Computed values

Crystal & Symmetry & Case & Method & Result \\
\hline
CsTiO6I & P312 & -2% biaxial strain in the (0001) plane & r2SCAN+D3(BJ) & frequency of the lowest Γ-point optical mode (negative values denote imaginary frequencies) 57.55 cm-1; average electronic part of the relative permittivity 3.308; static refractive index n(0) averaged over directions 1.819; n$_{e}$ − n$_{o}$ -0.312 \\
MgSe & #136 & - & DFT (r2SCAN) & frequency of the lowest Γ-point optical mode (negative values denote imaginary frequencies) 13.76 cm-1; directionally averaged lattice thermal conductivity κ$_{L}$ at room temperature 10.50 W m⁻¹ K⁻¹; κ$_{lat}$ ⊥ c at room temperature 9.336 W m⁻¹ K⁻¹; c-axis lattice thermal conductivity at room temperature 12.82 W m⁻¹ K⁻¹; mean phonon thermal conductivity κ$_{ph}$ at room temperature, excluding phonon-isotope scattering 11.03 W m⁻¹ K⁻¹ \\
B$_{4}$N$_{2}$PAs & #160 & +2.4% [11$\bar{2}$0] uniaxial strain, lateral dimensions fixed & DFT-PBEsol & frequency of the lowest Γ-point optical mode (negative values denote imaginary frequencies) 151.3 cm-1 \\
Sn$_{2}$InPtBa & #44 & ε$_{biax}$ = -0.8% in the (001) plane & DFT (r2SCAN) & frequency of the lowest Γ-point optical mode (negative values denote imaginary frequencies) 49.98 cm-1 \\
Al$_{5}$RhCa & #123 & - & SevenNet-l3i5 (machine-learned potential) & frequency of the lowest Γ-point optical mode (negative values denote imaginary frequencies) 99.69 cm-1 \\
2H-SiC & P63mc & +1.2% shear strain between [11-20] and [1-100] & PET-OMAD-S (machine-learned potential) & frequency of the lowest Γ-point optical mode (negative values denote imaginary frequencies) 257.2 cm-1 \\
TaPt2 & Immm & at 3 GPa & DFT (r2SCAN) & frequency of the lowest Γ-point optical mode (negative values denote imaginary frequencies) 110.2 cm-1 \\
CdSc$_{2}$O$_{4}$ & #160 & - & DFT (r2SCAN) & frequency of the lowest Γ-point optical mode (negative values denote imaginary frequencies) 64.56 cm-1; average electronic part of the relative permittivity 4.323; static refractive index n(0) averaged over directions 2.079; n$_{e}$ − n$_{o}$ 0.011 \\